| crystal | symmetry | theory | remark | energy of formation [eV per atom] |
|---|---|---|---|---|
| hexagonal Hf3NbC2Si2 | No. 187 | GGA-PBEsol | - | -0.80 |
| hexagonal ZrPtAl | No. 189 | PET-OMAD-S (machine-learned potential) | - | -1.05 |
| FeCo2Al4 | I4/mmm | SCAN | doubtful: it includes the strain energy of another functional's geometry | -0.42 |
| tetragonal Ba2Sr2Sb2O | No. 139 | WC | doubtful: it includes the strain energy of another functional's geometry | -1.64 |
| tetragonal AuCu2Hg | No. 119 | HSE | - | -0.01 |
| LiCuSnTe3 | P21/m | PET-OMAD-S (machine-learned potential) | - | -0.31 |
| tetragonal Ir2Cu2Al3 | No. 107 | r²SCAN | - | -0.58 |
| rhombohedral BaCa2Zn2CdIn | No. 160 | DFT-LDA | doubtful: it includes the strain energy of another functional's geometry | -0.27 |